First-principles data

Na₂NiV₂O₄F₆·2H₂O in P2₁/c, no. 14 by r2SCAN+U -> highest phonon frequency 3631 cm-1, mean phonon frequency 602 cm-1, Debye temperature of the mean phonon frequency 1155 K, widest phonon gap 1837 cm-1, zero point energy 112.0 meV/atom, isochoric specific heat at 298 K 0.868 J/(g K)
Cr2 Ni1 O4 in Ima2, no. 46 by r2SCAN+U -> highest phonon frequency 706 cm-1, highest longitudinal phonon frequency at gamma 692 cm-1, mean phonon frequency 401 cm-1, Debye temperature of the mean phonon frequency 770 K, widest phonon gap 0 cm-1, zero point energy 74.6 meV/atom
KMgTiCl6 in C2/c by r2SCAN+U+rVV10 -> highest phonon frequency 389 cm-1, mean phonon frequency 175 cm-1, Debye temperature of the mean phonon frequency 335 K, widest phonon gap 9 cm-1, zero point energy 32.5 meV/atom, isochoric specific heat at 298 K 0.644 J/(g K)
KMnF4 in P21/c by r2SCAN+U -> highest phonon frequency 706 cm-1, highest longitudinal phonon frequency at gamma 704 cm-1, mean phonon frequency 258 cm-1, Debye temperature of the mean phonon frequency 496 K, widest phonon gap 48 cm-1, zero point energy 48.0 meV/atom
orthorhombic Fe3B in Pnma by r2SCAN -> highest phonon frequency 621 cm-1, mean phonon frequency 299 cm-1, Debye temperature of the mean phonon frequency 573 K, widest phonon gap 112 cm-1, zero point energy 55.6 meV/atom, isochoric specific heat at 298 K 0.463 J/(g K)
F6 Mn4 O1 in P4₂/nmc, no. 137 by r2SCAN+U -> highest phonon frequency 554 cm-1, highest longitudinal phonon frequency at gamma 554 cm-1, mean phonon frequency 250 cm-1, Debye temperature of the mean phonon frequency 479 K, widest phonon gap 0 cm-1, zero point energy 46.5 meV/atom
La2Mo2O7 in I41/a by r2SCAN+U -> highest phonon frequency 685 cm-1, mean phonon frequency 319 cm-1, Debye temperature of the mean phonon frequency 612 K, widest phonon gap 58 cm-1, zero point energy 59.3 meV/atom, isochoric specific heat at 298 K 0.379 J/(g K)
O8 S2 Zr1 in Pnma, no. 62 by r2SCAN -> highest phonon frequency 1359 cm-1, highest longitudinal phonon frequency at gamma 1359 cm-1, mean phonon frequency 525 cm-1, Debye temperature of the mean phonon frequency 1008 K, widest phonon gap 343 cm-1, zero point energy 97.7 meV/atom
Pt1 Se2 in R-3m, no. 166 by r2SCAN+rVV10 (remark: may be too low, without LO-TO splitting) -> highest phonon frequency 235 cm-1
Ag(XeF2)2(PF6) in I4/mcm by r2SCAN+rVV10 -> highest phonon frequency 853 cm-1, highest longitudinal phonon frequency at gamma 838 cm-1, mean phonon frequency 293 cm-1, Debye temperature of the mean phonon frequency 562 K, widest phonon gap 156 cm-1, zero point energy 54.5 meV/atom
half-Heusler ThNiSn by r2SCAN -> highest phonon frequency 165 cm-1, highest longitudinal phonon frequency at gamma 160 cm-1, mean phonon frequency 122 cm-1, Debye temperature of the mean phonon frequency 233 K, widest phonon gap 0 cm-1, zero point energy 22.6 meV/atom
Au2 F8 Ni1 in P2₁/c, no. 14 by r2SCAN+U -> highest phonon frequency 648 cm-1, mean phonon frequency 283 cm-1, Debye temperature of the mean phonon frequency 544 K, widest phonon gap 140 cm-1, zero point energy 52.7 meV/atom, isochoric specific heat at 298 K 0.376 J/(g K)